First-principles data

With MACE-MPA-0 (machine-learned potential), we obtain for YZrCu4Si4 in P4/mmm a compression modulus of 131 GPa.

Calculations on K2LiAgSe2 in P-4m2 with GGA-PBEsol yield a mass per unit volume of 3.941 g cm⁻³, a mean distance to the closest neighbouring atom of 2.902 angstrom, an average distance from Ag to its 4 nearest neighbors of 2.700 angstrom and an average distance from Li to its 4 nearest neighbors of 2.700 angstrom.

With r2SCAN meta-GGA, we obtain for the Sc5CoAg4(110) surface in P4/mmm (9.2 Å film) a vacuum work function of 3.56 eV.

With PET-OMat-S (machine-learned potential), we obtain for Sc3Rh4Zn in R-3m a compression modulus of 140 GPa.

With r2SCAN meta-GGA, we obtain for Sb-site Pb (site 3 of 3) in Pt2SnSb3 in Pm (16.7% Pb) a unit-cell edge length a of 5.416 angstrom, a b-axis lattice constant of 3.951 angstrom, a length of lattice vector c of 6.709 angstrom, an average distance from the dopant site to its 4 nearest neighbors of 2.823 angstrom and a relative variation of the volume per atom of 1.115 %.

Calculations on a neutral Ni-on-Pd antisite in FePtPdNi in I-4m2 (32-atom cell) with r2SCAN meta-GGA yield a N(E) within ~0.4 eV of EF of 0.735 states/eV per atom, a spin polarization near EF of -62.29 %, a net spin magnetisation per cell of 39.37 Bohr magnetons and a largest atomic spin magnetic moment of 3.425 Bohr magnetons.

Calculations on the TiPd3(100) surface in I4/mmm (3.9 Å film) with DFT-LDA yield a N(E) within ~0.2 eV of EF of 1.141 states/eV per atom.

Calculations on VOBr2 in Immm with TM yield a net magnetization of 0.25 μB per atom.

With r2SCAN+rVV10, we obtain for the RhPtGe2(010) surface in Pmn21 (11.1 Å film) a vacuum work function of 4.86 eV.

Calculations on CaCuZnAl in R3m with PET-OMAD-S (machine-learned potential) yield a volume per atom of 19.6 Å^3/atom.

With HSE06 hybrid DFT, we obtain for Pt substituting for Rh in C15 LuRh2 in Fd-3m (1 in 16) (remark: doubtful: it includes the strain energy of another functional's geometry) an energy of substitution of -0.55 eV.

Calculations on Ge substituting for As in HfZrAs2S2 in C2 (1 in 10) with GGA-PBEsol yield an energy of substitution of 0.83 eV.

With SG4, we obtain for the Cs2SrSn2Se4(010) surface in C2/m (6.3 Å film) (remark: doubtful: the cells may differ in a second way, such as a distortion that only some of them made, so their differences needn't come from the stated change) an ionization energy of 4.11 eV.

With GGA-PBEsol, we obtain for the (10-10) surface of CaIrSn in P-62m (6.2 Å film) a surface energy of 1.17 J m-2.

With PET-MAD-S 1.6 (machine-learned potential), we obtain for a neutral Ga vacancy (8-fold site) in Hf3Cu6Ga5 in C2/m (28-atom cell, from the pure elements) an E_f of 2.28 eV.

With HSE12s, we obtain for V substituting for Ge in Ti4Co7Ge6 in Im-3m (1 in 12) a N(E) within ~0.4 eV of EF of 0.318 states/eV per atom.

With BLYP, we obtain for a neutral La vacancy in La2Zn4GaAl3 in P-4m2 (30-atom cell) a N(E) within ~0.4 eV of EF of 0.377 states/eV per atom.

With GGA-PBEsol, we obtain for the (101) surface of NaFeP in P4/nmm (13.1 Å film) a mean distance to the closest neighbouring atom of 2.400 angstrom, an extent of the slab's atomic coordinates along the surface normal of 12.39 angstrom and a separation of the closest pair of atoms of 2.124 angstrom.

With r2SCAN meta-GGA, we obtain for the TaWGe(10-10) surface in P-62m (18.3 Å film) a surface energy of 2.54 J m-2.

Calculations on a neutral Co-on-Al antisite (11-fold site) in Sc3Co2Al4 in P-6 (27-atom cell) with GGA-PBEsol yield a N(E) within ~0.4 eV of EF of 0.748 states/eV per atom, a spin polarization near EF of -5.11 %, a net spin magnetisation per cell of 1.268 Bohr magnetons and a largest atomic spin magnetic moment of 0.558 Bohr magnetons.

Experimentally, bulk AuIn2 (Fm-3m) has a band gap of 0 eV (a metal, no gap). With HSE06 hybrid DFT, we obtain for the (311) surface of AuIn2 in Fm-3m (7.9 Å film) a theoretical bandgap of 0.00 eV.

Calculations on the Cd3Zn2S2Se3(11-20) surface in R3m (8.2 Å film) with r2SCAN meta-GGA yield an EA of 4.00 eV.

Calculations on the IrCo7Ni2(100) surface in C2/m (6.2 Å film) with PET-OMat-S (machine-learned potential) yield a surface energy of 2.52 J m-2.

Calculations on a sheet of PdGeS3 in Cmc21 (2 layers) with GLLB-SC yield a theoretical smallest valence-to-conduction band gap at the same k-point of 1.855 eV.

With HSE12, we obtain for Ni substituting for Pt (site 2 of 2) in FePt3 in P4/mmm (1 in 24) (remark: doubtful) a net spin magnetisation per cell of 4.167 Bohr magnetons.

With HSE06 hybrid DFT, we obtain for Se-site P in a sheet of MoSSe (1 in 12) an EA of 5.22 eV.

With r2SCAN+SOC, we obtain for the Pd4CuAl3(110) surface in P4/mmm (10.7 Å film) (remark: doubtful: it includes the strain energy of another functional's geometry) a surface energy of 1.40 J m-2.

With GGA-PBEsol, we obtain for AuInSTe in Cm a unit-cell edge length a of 7.583 angstrom, a b-axis lattice constant of 4.373 angstrom, a length of lattice vector c of 7.337 angstrom, a mass per unit volume of 6.855 g cm⁻³, a mean distance to the closest neighbouring atom of 2.607 angstrom and an average distance from Te to its 4 nearest neighbors of 2.669 angstrom.

Calculations on a slab cut parallel to the (100) plane of Fe2CoPdNi2 (about 11 Å thick (on the ordered crystal's own axes), with Mn for the outermost Ni) with HSE12s yield a N(E) within ~0.2 eV of EF of 0.284 states/eV per atom, a spin polarization near EF of -17.64 % and a largest atomic spin magnetic moment of 4.373 Bohr magnetons.

With HSE06 hybrid DFT, we obtain for O-site Br (2-fold site) in MgV2O6 in C2/m (1 in 36) (remark: doubtful: it includes the strain energy of another functional's geometry) an energy of substitution of 2.06 eV.

Calculations on the TiNi5Cu2(100) surface in I4/mmm (5.4 Å film) with r2SCAN+rVV10 yield a N(E) within ~0.2 eV of EF of 0.847 states/eV per atom.

With r2SCAN+D3(BJ), we obtain for a two-dimensional structure of Sn2S3Se in Cm (1 layer) a mean distance to the closest neighbouring atom of 2.592 angstrom, a z_max − z_min of the atomic positions of 3.075 angstrom, a unit-cell edge length a of 3.700 angstrom and a b-axis lattice constant of 6.398 angstrom.